amorphous SiO₂ surface model (OH coverage = 4.1 nm⁻²), band of the bend of OH bonded to Si (mixed with the Si-O stretch of OH bonded to Si; motion of the slab's own bonds; the 3rd highest in wavenumber of 3 such; 2 modes per cell) at the reacting site before the step O-H* + SiMe3(NC4H8) → O-SiMe2(NC4H8)* + CH4, cell covering 1.5 square nanometres by rev-vdW-DF2 (remark: such values missed their lab check in r2SCAN+rVV10; one small patch, and a learned potential made the glass) → harmonic vibrational frequency (intensity-weighted average) 846 cm⁻¹